{"compound": "ordered Hf0.5Zr0.5O2", "space_group": "No. 7", "system": "C-H pair (C_O–H_i), O site, CN = 1 Hf + 2 Zr, ⟨d⟩ = 2.11 Å, M = 0 μB (q = +3) and 1 μB (q = +2), metastable geometry for q = +2", "method": "HSE", "remark": "it has rearranged away from the named sites; one charge is never the lowest (negative U); the carrier changes its orbital on the way; the host also self-traps holes; such barriers missed their lab check, and real ones can be far lower", "classical barrier for hole capture at charge state +2 (configuration-coordinate diagram) [eV]": 0.07, "Marcus-theory energy barrier to hole capture, initial charge +2 [eV]": 0.04}
{"compound": "monoclinic hafnium oxide", "system": "Ba-F pair (Ba_Hf–F_O), O sublattice position coordinated by 3 Hf atoms, mean separation 2.08 Å, total spin magnetization 1 μB (charge state +2), 0 μB (charge state +1)", "method": "r²SCAN", "remark": "one charge would lose its carrier to a band; the host also self-traps holes; from an extrapolated curve; such barriers missed their lab check, and real ones can be far lower", "classical barrier for hole capture at charge state +1 (configuration-coordinate diagram) [eV]": 0.30, "Marcus-theory energy barrier to hole capture, initial charge +1 [eV]": 0.32}